Simulation summary

Calculations on one impact of a neutral 5 eV Cl atom on clean monoclinic HfO2(-111) surface (incident along the normal, on a line that passes 0.80 Å from O 1.2 Å below the top and 1.59 Å from Hf 1.2 Å below the top, slab at 0 K, depths below the host's highest atom, negative above it) with r2SCAN molecular dynamics (remark: one trajectory, not a mean) yield an instantaneous penetration depth of the projectile at 1.3 fs of -2.93 Å, an instantaneous penetration depth of the projectile at 13.1 fs of -2.30 Å, an instantaneous penetration depth of the projectile at 24.7 fs of -1.67 Å, an instantaneous penetration depth of the projectile at 36.2 fs of -1.04 Å, an instantaneous penetration depth of the projectile at 52.1 fs of -0.35 Å and an instantaneous penetration depth of the projectile at 59.9 fs of -0.18 Å. With ωB97M-V/SMD//B3LYP-D4, we obtain for Si-N bond breaking by H3PO4(aq) in SiCN modeled as a SiF3-NHSi(CH3)3 cluster (3 further explicit waters, etchant at 1 mol/L, associative path) (remark: this method missed its lab check) a relative Gibbs energy of the pre-reactive complex (25 °C, separated reactants as zero) of 32.8 kJ mol⁻¹, a relative Gibbs energy of intermediate 1 (adduct, 25 °C, separated reactants = 0) of 12.5 kJ mol⁻¹, a ΔG(separated reactants → TS2) at 25 °C (H transfer) of 21.7 kJ mol⁻¹, a relative Gibbs energy of the adduct INT2 (25 °C, separated reactants as zero) of -12.6 kJ mol⁻¹, a Gibbs energy of the third activated complex (Si-O bond forming) minus the summed Gibbs energies of the individual reactants at 25 °C of 4.5 kJ mol⁻¹ and a G_rel of the 3rd intermediate (adduct, T = 25 °C, zero at isolated reactants) of -36.5 kJ mol⁻¹. Calculations on a surface Ti atom (bonded to 5 N, and to O of the adsorbate; 0.1 Å below the adsorbate-free surface's top heavy atom) beside intact adsorbed COS on clean TiN(100) (coverage 0.86 per nm²) with r2SCAN ΔSCF on r2SCAN+rVV10 geometries (remark: its lab check passed, but had no case like this) yield a Ti 2p3/2 binding energy shift relative to the substrate peak of 0.24 eV, a Ti 2p3/2 initial-state shift vs. the substrate line of 0.31 eV and a final-state contribution to the Ti 2p3/2 core-level shift relative to the substrate peak of -0.07 eV. Calculations on the complex formed by two interstitial oxygen atoms in molybdenum in Im-3m, #229 (108-site supercell, 2.45 Å apart, sharing no host neighbours, each O beside 4 Mo) with PBEsol on rescaled r2SCAN geometries (remark: not checked against measurements; the interaction reaches far, so further shells and periodic images may matter) yield a binding energy Eb (positive values indicate an attractive interaction) of 0.868 eV.